Calculated properties

Calculations on NaSc4Se5 (P63/mmc) with r2SCAN+rVV10 yield a density of 4.71 g/cm3, a ΔE vs. competing phases of 7 meV atom⁻¹, a cohesion energy of 5.00 eV/atom and a Fermi-level density of states of 0.33 per eV per atom. Calculations on RbSm₂CuS₄ (Cmcm) with PBEsol yield a lowest frequency of the zone-centre optic modes and the cell-doubling phonons, calculated with PBEsol of 25 cm^-1.